First-principles data

Task: estimate the r2SCAN ΔSCF on r2SCAN+rVV10 geometries result for an O atom (in C4H10GaO3; bonded to C and O) of the adsorbed product of the step O-GaEt2* + O3 → O-GaEt(CH2CH2-OOOH)* (earlier: GaEt3 binds at O-H and loses Et as C2H6) on (010)-oriented β-Ga2O3 with a hydroxylated surface (terminal OH: 5.8 × 10¹⁴ cm⁻², bridging OH: 5.8 × 10¹⁴ cm⁻²) (at a coverage of 0.73/nm²) (remark: its lab check passed, but had no case like this; the product may have lower forms).
Answer: initial-state O 1s chemical shift referenced to the substrate signal 2.41 eV

Q: What does r2SCAN ΔSCF on r2SCAN+rVV10 geometries give for a surface O atom (bonded to 2 Al, and to Sb of the adsorbate; accepting an H bond from O; 0.1 Å above the adsorbate-free surface's top heavy atom) beside the adsorbed product of the step O-H* + Sb(NMe2)3 → O-Sb(NMe2)2* + HNMe2 on (0001)-oriented α-Al2O3 with its surface hydroxylated to 15.3 bridging OH per nm² (at a coverage of 0.73/nm²) (remark: its lab check passed, but had no case like this; the product may have lower forms)?
A: The initial-state O 1s chemical shift referenced to the substrate signal is 0.47 eV.

Task: estimate the r2SCAN ΔSCF on r2SCAN+rVV10 geometries result for an O atom (in C4H12NO3Si; bonded to O and C; accepting an H bond from O) of the adsorbed product of the step O-SiH2(NEt2)* + O3 → O-SiH2(NEtCHMe-OOOH)* (earlier: SiH2(NEt2)2 binds at O-H and loses NEt2 as HNEt2) on silanol-terminated SiO2 (α-cristobalite, (101) face) with 4.9 single ≡Si–OH sites per nm² (at a coverage of 0.61/nm²) (remark: its lab check passed, but had no case like this; the product may have lower forms).
Answer: initial-state O 1s chemical shift referenced to the substrate signal 1.85 eV